Calculated properties

r2SCAN+rVV10 run on a-SiO2 with OH coverage of 4.1 nm⁻², surface O atom (bonded to Si, and to Hf of the adsorbate; 0.3 Å below the adsorbate-free surface's top heavy atom; one of 2 alike) beside the adsorbed product of the step O-H* + O-Hf(OH)3* → (O)2Hf(OH)2* + H2O (earlier: HfCl4 binds at O-H and loses Cl as HCl, then H2O replaces the grafted group's Cl with OH, releasing HCl (three times)), adsorbate coverage of 0.69 per nm² (remark: one small patch, and a learned potential made the glass; the surface is metastable, as it has a lower form; the product may have lower forms) finished: bond length O-Si = 1.61 Å, bond length O-Hf (to the adsorbate) = 2.00 Å
ωB97M-V//r2SCAN+rVV10 run on beta-ZrF4 (-111), reaction Zr* + 4 F* + Zn(C2H5)2(g) → Zr vacancy + ZrF3(C2H5)(g) + ZnF(C2H5)(g) at a top Zr atom (originally bonded to 6 F), in-plane supercell area: 1.80 nm2 (remark: r2SCAN+rVV10 missed its lab check on which materials etch) finished: overall reaction energy per atom removed = 3.89 eV
RPBE on r2SCAN geometries run on clean Pt(111), one impact of a neutral 6.8 eV Xe atom, at peak projectile force in an impact at 30° to the surface normal on a slab at 0 K, incoming line at perpendicular distances of 0.83 and 1.94 Å from two uppermost Pt atoms (remark: not checked against measurements; one trajectory, not a mean) finished: potential energy (relative to the slab at rest and the projectile far away) = 4.92 eV
rev-vdW-DF2 run on TiNCl3* → TiCl3* + N* on TiN(100) (N/Ti-terminated) (remark: this method missed its lab check) finished: activation barrier from the adsorbed reactant = 2.46 eV
r2SCAN-D4//PBE0-D3(BJ) run on the gas-phase reaction SiMe3(NHtBu) → SiMe3(NH2) + Me2C=CH2 (remark: not checked against measurements) finished: reaction enthalpy at 298 K = 58.0 kJ/mol
RPBE//rev-vdW-DF2 run on reaction Ni(CH3N(CH3)CH2C(CH3)O)* → Ni* + CH3N(CH3)CH2C(CH3)O* on Ni-terminated δ-Ni2Si(100) (axes b < a < c) (remark: this method puts whole depositions too far uphill) finished: reaction energy (each species adsorbed separately) = 0.02 eV
optB88-vdW//rev-vdW-DF2 run on surface reaction CHCHCHCHCCHC_ads → CHCCHCHCCHC_ads + H_ads on single-crystal Ru(10-11) (remark: not checked against measurements) finished: reaction energy (each species adsorbed separately) = -0.27 eV
r2SCAN+rVV10 run on rearranged model of F-containing a-Al2O3 with HF adsorbed at an areal density of 5.4 nm⁻², reaction HF(g) → HF(surface, split or whole), in-plane supercell area: 1.11 nm2 (remark: not checked against measurements; a rebuilt layer, which a real surface needn't reach; one patch of a glass that a learned potential made) finished: mean reaction energy (from zero up to this coverage) = -1.46 eV, mean reaction energy (from 3.6 per nm² up to this coverage) = -1.41 eV
r2SCAN meta-GGA run on 4H-SiC (space group P63mc, #186), C–C defect pair (C_i–C_i), 4H polytype, charge 0, Cs symmetry, local vibrational mode: the 3rd highest of 7, mainly a stretch of C-C finished: isotope shift of the harmonic wavenumber (¹³C in place of ¹²C at both of the defect's C) = -29.9 cm-1, isotope shift of the harmonic wavenumber (¹³C in place of ¹²C at a C 1.44 Å from the defect's C) = -17.7 cm-1
RPBE//rev-vdW-DF2 run on Langmuir–Hinshelwood step ScI* + H* → Sc* + HI* on the Al/Sc-terminated (111) face of Al3Sc (remark: this method puts whole depositions too far uphill) finished: reaction energy (each species adsorbed separately) = 2.60 eV
LAK on r2SCAN geometries run on amorphous Ga-Zn oxide (Ga:Zn = 1:5), O vacancy (charge +1; the missing O was bonded to 4 Zn; nearest metals Zn at 1.8 Å, Zn at 1.9 Å, Zn at 2.4 Å, Zn at 3.0 Å and Zn at 3.1 Å) (remark: not checked against measurements; a learned potential made the glass; this form is never the stable one in HSE06) finished: standard deviation of the whole ESR pattern from In, Ga and H hyperfine splittings = 0.4 mT, standard deviation of the whole ESR pattern from In, Ga and H hyperfine splittings (without the nucleus that adds most) = 0.2 mT, participation ratio of the spin (as a share of a cell of about 150 atoms) = 0.061
detailed balance with unit sticking on rev-vdW-DF2 run on tmeda adsorbed on Co/Si-terminated CoSi(100), tmeda: tetramethylethylenediamine (remark: this method missed its lab check on binding energies) finished: log10 of the desorption rate constant in s⁻¹ (200 °C) = -0.6, log10 of the desorption rate constant in s⁻¹ (300 °C) = 2.9, log10 of the desorption rate constant in s⁻¹ (400 °C) = 5.3